| Crystal | Symmetry | Functional | Result |
|---|---|---|---|
| Sc16O15 | R-3m | r2SCAN meta-GGA | absorptive part of the interband relative permittivity at 3 eV 1.8; absorptive part of the interband relative permittivity at 5 eV 0.90 |
| Pd2 Sc3 Zn3 | P$\bar{6}$2m, No. 189 | r2SCAN meta-GGA | absorptive part of the interband relative permittivity at 3 eV 8.9; absorptive part of the interband relative permittivity at 5 eV 8.8 |
| Pd6Ag5Al | Cmmm | r2SCAN meta-GGA | absorptive part of the interband relative permittivity at 3 eV 8.7; absorptive part of the interband relative permittivity at 5 eV 4.5 |
| P2 Rh9 Sn3 Y3 | P$\bar{6}$2m, No. 189 | r2SCAN meta-GGA | absorptive part of the interband relative permittivity at 0.5 eV 50; absorptive part of the interband relative permittivity at 0.75 eV 31; absorptive part of the interband relative permittivity at 1 eV 29; absorptive part of the interband relative permittivity at 1.25 eV 27; absorptive part of the interband relative permittivity at 1.5 eV 21; absorptive part of the interband relative permittivity at 2 eV 18 |
| Ac1 Os2 Si2 | I4/mmm, No. 139 | r2SCAN meta-GGA | absorptive part of the interband relative permittivity at 0.5 eV 14; absorptive part of the interband relative permittivity at 0.75 eV 26; absorptive part of the interband relative permittivity at 1 eV 27; absorptive part of the interband relative permittivity at 1.25 eV 17; absorptive part of the interband relative permittivity at 1.5 eV 9.9; absorptive part of the interband relative permittivity at 2 eV 9.0 |
| Al1 Ga2 Y2 | Immm, No. 71 | r2SCAN meta-GGA | absorptive part of the interband relative permittivity at 3 eV 11; absorptive part of the interband relative permittivity at 5 eV 7.8 |
| Au1 Pd2 Sc2 | C2/c, No. 15 | r2SCAN meta-GGA | absorptive part of the interband relative permittivity at 0.5 eV 75; absorptive part of the interband relative permittivity at 0.75 eV 48; absorptive part of the interband relative permittivity at 1 eV 29; absorptive part of the interband relative permittivity at 1.25 eV 22; absorptive part of the interband relative permittivity at 1.5 eV 20; absorptive part of the interband relative permittivity at 2 eV 14 |
| Ir1 Pd2 Sc4 | R$\bar{3}$m, No. 166 | r2SCAN meta-GGA | absorptive part of the interband relative permittivity at 0.5 eV 41; absorptive part of the interband relative permittivity at 0.75 eV 49; absorptive part of the interband relative permittivity at 1 eV 50; absorptive part of the interband relative permittivity at 1.25 eV 28; absorptive part of the interband relative permittivity at 1.5 eV 18; absorptive part of the interband relative permittivity at 2 eV 13 |
| Pd5 Pt5 Sr2 | Pmmm, No. 47 | r2SCAN meta-GGA | absorptive part of the interband relative permittivity at 0.5 eV 77; absorptive part of the interband relative permittivity at 0.75 eV 35; absorptive part of the interband relative permittivity at 1 eV 40; absorptive part of the interband relative permittivity at 1.25 eV 36; absorptive part of the interband relative permittivity at 1.5 eV 30; absorptive part of the interband relative permittivity at 2 eV 20 |
| Au5 Ba6 P1 | Immm, No. 71 | r2SCAN meta-GGA | absorptive part of the interband relative permittivity at 0.5 eV 56; absorptive part of the interband relative permittivity at 0.75 eV 24; absorptive part of the interband relative permittivity at 1 eV 12; absorptive part of the interband relative permittivity at 1.25 eV 9.3; absorptive part of the interband relative permittivity at 1.5 eV 8.4; absorptive part of the interband relative permittivity at 2 eV 8.7 |
| Nb4SnB2P | P-6m2 | r2SCAN meta-GGA | absorptive part of the interband relative permittivity at 0.5 eV 33; absorptive part of the interband relative permittivity at 0.75 eV 27; absorptive part of the interband relative permittivity at 1 eV 20; absorptive part of the interband relative permittivity at 1.25 eV 25; absorptive part of the interband relative permittivity at 1.5 eV 22; absorptive part of the interband relative permittivity at 2 eV 24 |
| Al4 Co1 Ir1 Y2 | Amm2, No. 38 | r2SCAN meta-GGA | absorptive part of the interband relative permittivity at 3 eV 12; absorptive part of the interband relative permittivity at 5 eV 7.6 |